CsRb$_{4}$ICl$_{4}$ [Imm2] by r²SCAN (remark: doubtful) -> hole effective mass (harmonic mean over directions) 2.067 m_e
Na$_{2}$Li$_{2}$CaP$_{2}$ [R$\bar{3}$m] by LDA -> average volume per atom 18 A^3/atom
Be$_{2}$Cd$_{2}$STe$_{3}$ [P$\bar{4}$m2] by MACE-MPA-0 (machine-learned potential) -> C$_{44}$ 14.35 GPa, Voigt-Reuss-Hill Poisson ratio ν$_{VRH}$ 0.359, longitudinal sound velocity v$_{l}$ (polycrystalline) 3.707 km/s, aggregate shear-wave velocity V$_{S}$ 1.736 km/s, elastic Debye temperature θ$_{D}$ 195.5 K
Na$_{2}$CdZn$_{3}$AlGaS$_{8}$ [P1], cell parameters taken from Ag$_{2}$CdZn$_{3}$AlGaS$_{8}$ by DD-RSH-CAM -> calculated E$_{gap}$ 4.6 eV
LuSbO$_{4}$ [Cmmm] by vdW-DF-cx -> m$_{e}$* 0.25 m_e
RbO [Immm] by HSE06 -> calculated E$_{gap}$ 3.3 eV
Hf$_{7}$Ir [I4/mmm] by r²SCAN -> density of states within about 0.2 eV of the Fermi energy 1.149 states/eV per atom
HgMn$_{3}$STe$_{3}$ [Amm2], cell parameters taken from HgZn$_{3}$STe$_{3}$ by PBEsol -> density of states within about 0.2 eV of the Fermi energy 0.607 states/eV per atom, spin polarization near the Fermi level -51.58 %, maximum local spin moment 4.208 Bohr magnetons